Calculated properties

crystal & space group & functional & result \\
\hline
orthorhombic YF3 & Pnma & r2SCAN & C11 221 GPa; C12 98.3 GPa; C13 122 GPa; C22 240 GPa; C23 60.8 GPa; C33 141 GPa \\
Ti$_2$RhIr & #123 & r2SCAN & V/N 14.8 Å³ per atom \\
TaVIrPt & Pmmm & r2SCAN & ε″ (interband, 0.5 eV) 58; ε″ (interband, 0.75 eV) 35; ε″ (interband, 1 eV) 32; ε″ (interband, 1.25 eV) 27; ε″ (interband, 1.5 eV) 28; ε″ (interband, 2 eV) 26 \\
Li4Y3BiS8 & R-3m & r2SCAN shifted to the HSE06 gap+SOC & ordinary index n$_o$ at 589 nm (E ⊥ c) 2.72; refractive index along the c axis at 589 nm 2.57 \\